* AlN: optB88-vdW directionally averaged hole effective mass (harmonic mean) 0.696 m0
* calcite-type ScBO3 in R-3c, No. 167, lattice fixed to that of InBO3: DFT-LDA (remark: doubtful) directionally averaged hole effective mass (harmonic mean) 1.673 m0
* zincblende CdS in F-43m, No. 216, at 4 gigapascals: DFT (PBE) directionally averaged hole effective mass (harmonic mean) 0.300 m0; vs measured: CdS (phase not stated) at ambient pressure: hole mass 0.8 m_e (weighted average)
* ScGaAlN3 in P3m1, No. 156, lattice fixed to that of ScInAlN3: DFT (PBE) directionally averaged hole effective mass (harmonic mean) 0.662 m0
* ordered Cd0.5Zn0.5Te in P3m1, No. 156: DFT (PBEsol) directionally averaged hole effective mass (harmonic mean) 0.182 m0, isotropic shear modulus μ (Hill approximation) 17.54 GPa, Young's modulus (Voigt–Reuss–Hill average) 46.52 GPa, elastic constant C11 67.47 GPa, elastic constant C12 33.91 GPa
* Mg2PI in R-3m, No. 166: DFT (PBEsol) directionally averaged hole effective mass (harmonic mean) 0.364 m0, isotropic shear modulus μ (Hill approximation) 26.60 GPa, Young's modulus (Voigt–Reuss–Hill average) 67.36 GPa, elastic constant C11 108.6 GPa, elastic constant C12 28.55 GPa
* antifluorite Li2Se, +1% biaxial strain parallel to (001): LDA+SOC directionally averaged hole effective mass (harmonic mean) 0.539 m0
* half-Heusler TiNiGe in F-43m, No. 216: DFT-LDA directionally averaged hole effective mass (harmonic mean) 0.884 m0, isotropic shear modulus μ (Hill approximation) 96.15 GPa, Young's modulus (Voigt–Reuss–Hill average) 243.7 GPa, elastic constant C11 286.4 GPa, elastic constant C12 118.7 GPa
* wurtzite ZnO in P63mc: DFT (r2SCAN) directionally averaged hole effective mass (harmonic mean) 0.571 m0; vs measured: hole mass 0.59 m_e (overall value)
* GaBP2 in P3m1, No. 156: PBE+D3(BJ)+SOC (remark: doubtful: the gap is so narrow that the bands may be inverted) directionally averaged hole effective mass (harmonic mean) 0.330 m0
* monoclinic ZrO2 in P21/c, No. 14, at 12 gigapascals: DFT-LDA (remark: doubtful) directionally averaged hole effective mass (harmonic mean) 1.450 m0
* geikielite (MgTiO3), lattice fixed to that of MgGeO3: DFT (PBEsol) (remark: doubtful) directionally averaged hole effective mass (harmonic mean) 2.296 m0
* BN in F-43m, -2% biaxial strain in the (001) plane: BLYP directionally averaged hole effective mass (harmonic mean) 0.536 m0, energy relative to the unstrained structure 14.21 meV/atom, average in-plane stress (σ_xx + σ_yy)/2 (tensile > 0) -18.64 GPa
* ferroelectric NaNO2, +1% biaxial strain in (010), no Poisson relaxation: DFT-LDA (remark: doubtful) directionally averaged hole effective mass (harmonic mean) 8.297 m0
* BeTe in F-43m: PBE+SOC directionally averaged hole effective mass (harmonic mean) 0.259 m0
* beta-NaN3: DFT (r2SCAN) directionally averaged hole effective mass (harmonic mean) 2.215 m0